formula & space group & functional & result \\
\hline
BaSr2Ni & Cmcm & r2SCAN+rVV10 & interband ε$_{2}$ at 3 eV 4.9; interband ε$_{2}$ at 5 eV 2.0 \\
Br2 Mg3 O6 Te2 & No. 12 & r2SCAN+rVV10 & density-of-states mass m$_{d}$* for holes 6.2 m0; effective density of states at the valence band edge at 300 K 3.9e+20 cm⁻³; splitting of the top two valence bands 0.09 eV \\